Computed values

formula & symmetry & case & method & remark & radial distance R of the 3 nearest C atoms from Ca [Å] & Ca–C bond-stretching force constant (3 nearest C neighbours) [eV/Å²] & distance between Ca and its 4th closest C neighbour [Å] & k_stretch(Ca–C) for the 4th nearest C [eV/Å²] \\
\hline
C (carbon) & Fd-3m, No. 227 & calcium at a substitutional site, +2 charge state with 2 unpaired e⁻ & r2SCAN meta-GGA & rough, as its spin state depends on the k-points & 1.99 & 18.7 & 2.01 & 18.2 \\